crystal & space group & method & result \\
\hline
CaRhBe4Ge2 & P4/mmm & DFT (r2SCAN) & crystallographic density D$_x$ 4.64 g/cm3; decomposition energy (negative if stable) 300 meV per atom; energy of cohesion 3.99 eV per atom; D(E$_F$) 0.32 per eV per atom \\
K$_2$CuP (potassium copper phosphide) & Cmcm & DFT (r2SCAN) & crystallographic density D$_x$ 2.76 g/cm3; decomposition energy (negative if stable) -28 meV per atom; energy of cohesion 2.68 eV per atom \\